Computed values

| compound | space group | system | theory | result |
|---|---|---|---|---|
| ScCoRhSi2 | I-4m2 | - | DFT (PBEsol) | lowest q = 0 optical phonon frequency ν$_{opt}$ (minus sign if imaginary) 167.1 cm^-1 |
| SrCaNi$_{2}$Zn | Imm2 | - | AM05 | electronic density of states near the Fermi level (within about 0.2 eV) 0.539 states/eV per atom |
| CaSrF2 | C2/m | - | DFT (r2SCAN) | volume per atom 22 Å³/atom |
| ZrSiC$_{2}$ | P3m1 | +1.2% biaxial strain in the (0001) plane | r2SCAN0 | calculated band-gap energy 2.4 eV |
| Ca2RhSi | Amm2 | - | DFT (r2SCAN) | mass density 3.628 g/cm^3; average nearest-neighbour interatomic distance 2.663 Å; cell parameter a 4.134 Å; unit-cell edge length b 4.553 Å; c 10.27 Å; average distance from the Rh site to its 2 nearest neighbors 2.304 Å |
| In$_{4}$BiN$_{3}$ | P$\bar{4}$3m | - | PET-OMAD-S (machine-learned potential) | G$_{Hill}$ 23.37 GPa; E$_{VRH}$ 64.43 GPa; largest normal-mode wavenumber at the simulation cell's Brillouin-zone center 424.8 cm^-1; alloy formation enthalpy from the F$\bar{4}$3m parent compounds InN and InBi 341.3 meV per atom; VRH Poisson's ratio 0.379; polycrystalline longitudinal sound velocity 4.013 km/s |
| SrLaAg2Si2 | P-3m1 | - | MS-PBEl | volume per atom 25 Å³/atom |
| Cs2Sr2PAs | P4mm | - | mTASK | calculated band-gap energy 3.6 eV |